Within DFT-PBEsol, In3Al2P2As3 [R3m] (+1% biaxial strain in the (0001) plane, other dimensions held) is found to have a lowest zone-centre optic mode frequency (negative when imaginary) of 35.60 cm⁻¹.